orthorhombic BaSr₂Ca [Pmm2] by r2SCAN (remark: metallic, and in good metals electrons carry most of the heat) => Pugh's ratio B/G 2.27, longitudinal wave velocity 2.64 km/s, vt 1.39 km/s, average sound speed v_avg 1.56 km/s, TD 122 K, minimum lattice contribution to the thermal conductivity 0.21 W/(m K)
orthorhombic Ba₅As₂OS [Cmc2₁] by r2SCAN+rVV10 => Pugh's ratio B/G 2.09, longitudinal wave velocity 3.30 km/s, vt 1.78 km/s, average sound speed v_avg 1.99 km/s, TD 186 K, minimum lattice contribution to the thermal conductivity 0.38 W/(m K)
tetragonal Sm₅Ga₃ [P4/ncc] by r2SCAN (remark: metallic, and in good metals electrons carry most of the heat) => Pugh's ratio B/G 2.06, longitudinal wave velocity 3.49 km/s, vt 1.90 km/s, average sound speed v_avg 2.12 km/s, TD 210 K, minimum lattice contribution to the thermal conductivity 0.45 W/(m K)
hexagonal Sc₃Cu₄Sn₂ [P-62m] by r2SCAN (remark: metallic, and in good metals electrons carry most of the heat) => Pugh's ratio B/G 1.99, longitudinal wave velocity 5.01 km/s, vt 2.75 km/s, average sound speed v_avg 3.06 km/s, TD 349 K, minimum lattice contribution to the thermal conductivity 0.86 W/(m K)
trigonal Mg₃Au [P-3c1] by r2SCAN (remark: metallic, and in good metals electrons carry most of the heat) => Pugh's ratio B/G 1.89, longitudinal wave velocity 4.41 km/s, vt 2.46 km/s, average sound speed v_avg 2.74 km/s, TD 301 K, minimum lattice contribution to the thermal conductivity 0.71 W/(m K)
monoclinic Rh₃IrGe₄ [Pm] by r2SCAN (remark: metallic, and in good metals electrons carry most of the heat) => Pugh's ratio B/G 2.66, longitudinal wave velocity 4.89 km/s, vt 2.44 km/s, average sound speed v_avg 2.74 km/s, TD 329 K, minimum lattice contribution to the thermal conductivity 0.89 W/(m K)
rhombohedral LaYSc₂In₄ [R-3m] by r2SCAN (remark: metallic, and in good metals electrons carry most of the heat) => Pugh's ratio B/G 2.83, longitudinal wave velocity 3.81 km/s, vt 1.87 km/s, average sound speed v_avg 2.10 km/s, TD 212 K, minimum lattice contribution to the thermal conductivity 0.48 W/(m K)
tetragonal Cd₂TeS [I-42d] by r2SCAN+rVV10 => Pugh's ratio B/G 3.47, longitudinal wave velocity 3.63 km/s, vt 1.66 km/s, average sound speed v_avg 1.87 km/s, TD 180 K, minimum lattice contribution to the thermal conductivity 0.41 W/(m K)
monoclinic Ba₂GeO₂Te₂ [P2₁/m] by r2SCAN+rVV10 => Pugh's ratio B/G 1.77, longitudinal wave velocity 3.50 km/s, vt 1.99 km/s, average sound speed v_avg 2.21 km/s, TD 222 K, minimum lattice contribution to the thermal conductivity 0.47 W/(m K)
LaPt2Ge2 [P21/c] by r2SCAN (remark: metallic, and in good metals electrons carry most of the heat) => Pugh's ratio B/G 2.69, longitudinal wave velocity 4.20 km/s, vt 2.10 km/s, average sound speed v_avg 2.35 km/s, TD 260 K, minimum lattice contribution to the thermal conductivity 0.64 W/(m K)
tetragonal LaPt₂In₇ [I4/mmm] by r2SCAN (remark: metallic, and in good metals electrons carry most of the heat) => Pugh's ratio B/G 1.97, longitudinal wave velocity 3.80 km/s, vt 2.09 km/s, average sound speed v_avg 2.33 km/s, TD 242 K, minimum lattice contribution to the thermal conductivity 0.54 W/(m K)
triclinic C₁₆H₆AuCuF₁₀N₂ [P1] by r2SCAN+rVV10 => Pugh's ratio B/G 2.45, longitudinal wave velocity 2.87 km/s, vt 1.48 km/s, average sound speed v_avg 1.65 km/s, TD 220 K, minimum lattice contribution to the thermal conductivity 0.65 W/(m K)
monoclinic AgCu₂TeS [P2₁/m] by r2SCAN (remark: metallic, and in good metals electrons carry most of the heat) => Pugh's ratio B/G 5.21, longitudinal wave velocity 2.98 km/s, vt 1.17 km/s, average sound speed v_avg 1.32 km/s, TD 147 K, minimum lattice contribution to the thermal conductivity 0.41 W/(m K)
Sc9In3O2 [P-3m1] by r2SCAN (remark: metallic, and in good metals electrons carry most of the heat) => Pugh's ratio B/G 1.59, longitudinal wave velocity 5.80 km/s, vt 3.39 km/s, average sound speed v_avg 3.76 km/s, TD 418 K, minimum lattice contribution to the thermal conductivity 0.98 W/(m K)
triclinic C₂₆H₂₀Mn₂N₄O₁₂P₂ [P-1] by r2SCAN+rVV10 => Pugh's ratio B/G 2.67, longitudinal wave velocity 3.87 km/s, vt 1.93 km/s, average sound speed v_avg 2.17 km/s, TD 298 K, minimum lattice contribution to the thermal conductivity 0.92 W/(m K)
TaMoO5 [C2/c] by r2SCAN+U => Pugh's ratio B/G 2.24, longitudinal wave velocity 6.86 km/s, vt 3.63 km/s, average sound speed v_avg 4.06 km/s, TD 526 K, minimum lattice contribution to the thermal conductivity 1.5 W/(m K)
tetragonal Mg₂HfFeRh₄ [P4/mmm] by r2SCAN (remark: metallic, and in good metals electrons carry most of the heat) => Pugh's ratio B/G 1.97, longitudinal wave velocity 5.44 km/s, vt 2.99 km/s, average sound speed v_avg 3.34 km/s, TD 404 K, minimum lattice contribution to the thermal conductivity 1.1 W/(m K)
orthorhombic Y₃Au₂Zn₂Si₄ [Immm] by r2SCAN (remark: metallic, and in good metals electrons carry most of the heat) => Pugh's ratio B/G 1.80, longitudinal wave velocity 5.05 km/s, vt 2.85 km/s, average sound speed v_avg 3.17 km/s, TD 353 K, minimum lattice contribution to the thermal conductivity 0.84 W/(m K)
tetragonal BaMg₂Zr₂O₇ [I4/mmm] by r2SCAN => Pugh's ratio B/G 1.67, longitudinal wave velocity 7.40 km/s, vt 4.27 km/s, average sound speed v_avg 4.74 km/s, TD 602 K, minimum lattice contribution to the thermal conductivity 1.6 W/(m K)
Cu2MgSi4O12 [P-1] by r2SCAN => Pugh's ratio B/G 1.60, longitudinal wave velocity 6.87 km/s, vt 4.01 km/s, average sound speed v_avg 4.44 km/s, TD 597 K, minimum lattice contribution to the thermal conductivity 1.7 W/(m K)
YCo2AlC [Cmcm] by r2SCAN (remark: metallic, and in good metals electrons carry most of the heat) => Pugh's ratio B/G 1.93, longitudinal wave velocity 6.47 km/s, vt 3.58 km/s, average sound speed v_avg 3.99 km/s, TD 498 K, minimum lattice contribution to the thermal conductivity 1.3 W/(m K)
Nb2Co3Ga [P63/mmc] by r2SCAN (remark: metallic, and in good metals electrons carry most of the heat) => Pugh's ratio B/G 2.32, longitudinal wave velocity 5.84 km/s, vt 3.05 km/s, average sound speed v_avg 3.42 km/s, TD 425 K, minimum lattice contribution to the thermal conductivity 1.2 W/(m K)
monoclinic ScAs₃O₉ [Cc] by r2SCAN => Pugh's ratio B/G 1.36, longitudinal wave velocity 4.66 km/s, vt 2.84 km/s, average sound speed v_avg 3.13 km/s, TD 380 K, minimum lattice contribution to the thermal conductivity 0.96 W/(m K)
C10H11NO3S [P-1] by r2SCAN+rVV10 => Pugh's ratio B/G 1.96, longitudinal wave velocity 3.85 km/s, vt 2.12 km/s, average sound speed v_avg 2.37 km/s, TD 336 K, minimum lattice contribution to the thermal conductivity 1.0 W/(m K)